DFT results

| crystal | system | functional | remark | result |
|---|---|---|---|---|
| O vacancy near the interface of a HfO₂ and SiO₂ bilayer on Si(001), HfO₂ outermost | 0.4 Å into amorphous SiO₂ from interface 3 (second SiO₂/HfO₂ interface), site bonded to 2 Hf and 1 Si | DFT-HSE06 | one site in one model | net spin moment (charge state +1) 1 μB; shortest distance across the vacancy, Hf-Hf (charge state +1) 3.39 Å; largest Hirshfeld spin of one atom, on Hf (charge state +1) 0.36 μB |
| a Si vacancy near the interface of SiO2 on Si0.75Ge0.25(001) strained to Si | 7.8 Å into the Si0.75Ge0.25 from interface 1, at a site bonded to 1 Ge + 3 Si | DFT-HSE06 | one site in one model | net spin moment (charge state 0) 0.00 μB; shortest distance across the vacancy, Si-Ge (charge state 0) 2.73 Å |
| Hf on Al's site near the interface of amorphous HfO2 on amorphous Al2O3 | 0.4 Å into the amorphous Al2O3 from interface 1, at a site bonded to 5 O | DFT-HSE06 | one site in one model | net spin moment (charge state 0) 1 μB; length of the Hf atom's shortest bond, to O (charge state 0) 2.015 Å; intrinsic atomic orbital (IAO) charge of the Hf atom (charge state 0) 1.33 e; largest Hirshfeld spin of one atom, on Hf (charge state 0) 0.41 μB |
| In_As point defect near the HfO₂/In-terminated InAs(001) heterointerface | 5.0 Å into the InAs from interface 2, the lower cation-terminated (001) face of InAs against HfO2, at a site bonded to 4 In | DFT-HSE06 | one site in one model | net spin moment (charge state +1) 1 μB; length of the In atom's shortest bond, to In (charge state +1) 2.744 Å; intrinsic atomic orbital (IAO) charge of the In atom (charge state +1) 0.00 e; largest Hirshfeld spin of one atom, on In (charge state +1) 0.26 μB |
| In vacancy near the heterointerface of In₀.₅Ga₀.₅As grown pseudomorphically on InP(001) | 5.1 Å deep in In₀.₅Ga₀.₅As, measured from interface 1, 4-fold coordinated by As | DFT-HSE06 | one site in one model; the defect moves or rebonds away from this site | net spin moment (charge state +1) 0.00 μB; shortest distance across the vacancy, As-As (charge state +1) 2.47 Å |
| interstitial C near the Si(001)/Si₄O₅N₂ interface | 0.7 Å into the Si from interface 2, bonded to 1 H + 3 Si at charge +2, bonded to 3 Si at charge -2 | DFT-HSE06 | one site in one model; the defect moves or rebonds away from this site | net spin moment (charge state +2) 0.00 μB; length of the C atom's shortest bond, to H (charge state +2) 1.087 Å; intrinsic atomic orbital (IAO) charge of the C atom (charge state +2) -0.95 e |
| O vacancy near the o-Hf₀.₅Zr₀.₅O₂(100)/a-Al₂O₃ interface | 0.1 Å from interface 2 in a-Al₂O₃, coordinated by 2 Al, 1 Hf and 1 Zr | DFT-HSE06 | one site in one model | net spin moment (charge state 0) 0.00 μB; shortest distance across the vacancy, Al-Hf (charge state 0) 2.94 Å |
| Ge3≡Ge• center with its central Ge replaced by N near the interface between GeO₂ and Ge(001) | 1.4 angstroms inside the germanium from interface 2 | DFT-HSE06 | one site in one model | net spin moment (charge state -1) 1 μB; length of the N atom's shortest bond, to Ge (charge state -1) 1.823 Å; intrinsic atomic orbital (IAO) charge of the N atom (charge state -1) -0.86 e; largest Hirshfeld spin of one atom, on Ge (charge state -1) 0.35 μB |